Q: What does transition-state theory on HSE06-D3(BJ)//r2SCAN+rVV10 give for the etch step H(g) → H (on its neighbour Si), with none of the surface's bonds parted (the first reaction of H• near the Si-Si back bond of (*Si)3SiCl) on Si(111):Cl with one Cl per top Si (in-plane supercell area: 1.15 nm2) (remark: this method missed its lab check on barriers; another bond may react more easily; semilocal DFT tends to lower or remove radicals' barriers; the saddle may be that of another motion)?
A: The log10 of the reaction rate per free site (s⁻¹) from the gas at 1 Torr and 25 °C is 0.7, the log10 of the reaction rate per free site (s⁻¹) from the gas at 1 Torr and 250 °C is 2.6 and the log10 of the reaction rate per free site (s⁻¹) from the gas at 1 Torr and 600 °C is 3.6.

Task: estimate the transition-state theory on rev-vdW-DF2//r2SCAN+rVV10 result for the reaction O-H* + WF6 → O-WF5* + HF (first ligand exchange) on OH-functionalized amorphous SiO2 (4.1 groups/nm²) (computational cell spanning 1.45 nm^2) (remark: r2SCAN+rVV10 missed its lab check on barriers; one patch of a glass that a learned potential made; the products lie above the transition state).
Answer: log10 of the reaction rate per free site (s⁻¹) from the gas phase at 1 Torr and 100 °C -1.8, log10 of the reaction rate per free site (s⁻¹) from the gas phase at 1 Torr and 200 °C -1.2, log10 of the reaction rate per free site (s⁻¹) from the gas phase at 1 Torr and 300 °C -0.8, log10 of the reaction rate per free site (s⁻¹) from the gas phase at 1 Torr and 400 °C -0.4, common logarithm of the rate coefficient in s⁻¹ for reaction from the adsorbed state at T = 100 °C 3.3 and common logarithm of the rate coefficient in s⁻¹ for reaction from the adsorbed state at T = 200 °C 5.1